Si(100) slab with HCl uptake of 5.1 molecules per square nanometre, built from the bare p(2×2) surface with buckled dimers, removal of one surface atom as SiHCl(g), 1.18 nm² slab cell by RPBE//r²SCAN+rVV10 (remark: not checked against measurements; a rebuilt layer, which a real surface needn't reach; an upper bound) => removal energy at the easiest site found, with any ligands taken from the surface 2.89 eV